Simulation summary

PET-MAD-S 1.6 (machine-learned potential) run on orthorhombic Ta-Ir compound TaIr5 (space group Cmmm), neutral Ir-on-Ta antisite defect (Ir_Ta), supercell of 36 atoms, under tantalum-rich conditions finished: formation energy E_f = 3.59 eV
PET-OMAD-S (machine-learned potential) run on tetragonal Zr2Cu2Si2AsP (space group P4mm), neutral vacancy on the As sublattice (V_As), 32-atom supercell, elemental reference states finished: formation energy E_f = 2.21 eV
PET-OMat-S (machine-learned potential) run on orthorhombic Ta-W-Mo compound Ta2WMo2 (space group Fmm2), neutral Ta-on-W antisite defect (Ta_W), 35-atom supercell, elemental reference states finished: formation energy E_f = -0.09 eV
optB88-vdW run on monoclinic Zr2S3 (zirconium sulfide) (space group C2/m), neutral vacancy on the Zr sublattice (V_Zr) (site 1 of 3), supercell of 30 atoms, under sulfur-rich conditions (remark: doubtful: it includes the strain energy of another functional's geometry) finished: formation energy E_f = -1.65 eV
MACE-MPA-0 (machine-learned potential) run on TiTa2Ru6Al3 (space group P-3m1), neutral Ru vacancy (next to 4 Al and 4 Ta), 36-atom cell, from the pure elements finished: formation energy E_f = 2.67 eV
MACE-MPA-0 (machine-learned potential) run on Hf3Zr7Ga3Sb3 (space group P-62m), neutral Hf-on-Zr antisite (15-fold site), 32-atom cell, from the pure elements finished: formation energy E_f = 0.22 eV
GGA-PBEsol run on rhombohedral MgCd2Zn4Te7 (magnesium cadmium zinc telluride) (space group R3m), neutral Mg-on-Zn antisite defect (Mg_Zn) (site 1 of 4), 42-atom supercell, elemental reference states finished: formation energy E_f = -0.84 eV
HSE run on Ba3Pd4Au4 (space group I-42m), neutral H interstitial, 33-atom cell, from the pure elements (remark: doubtful: it includes the strain energy of another functional's geometry) finished: formation energy E_f = -0.05 eV
PET-OMat-S (machine-learned potential) run on orthorhombic Ca-Pd-Ag compound Ca6Pd5Ag (space group Cmmm), neutral Ca-on-Pd antisite defect (Ca_Pd) (site 3 of 3), 36-atom supercell, elemental reference states finished: formation energy E_f = 1.73 eV
HSE run on tetragonal TaWGeSi3 (space group P4mm), neutral Si-on-Ge antisite defect (Si_Ge), 24-atom supercell, elemental reference states (remark: doubtful: it includes the strain energy of another functional's geometry) finished: formation energy E_f = -0.55 eV
r2SCAN+SOC run on monoclinic Sr-Ag-Zn compound SrAg7Zn5 (space group C2), neutral native Ag interstitial (Ag_i), 26-atom supercell, elemental reference states (remark: doubtful: it includes the strain energy of another functional's geometry) finished: formation energy E_f = 1.68 eV
r2SCAN+D3(BJ)-ATM+SOC run on rhombohedral Zn7S6Te (space group R3m), neutral vacancy on the Zn sublattice (V_Zn) (site 6 of 7), 42-atom supercell, elemental reference states (remark: doubtful: it includes the strain energy of another functional's geometry) finished: formation energy E_f = 2.80 eV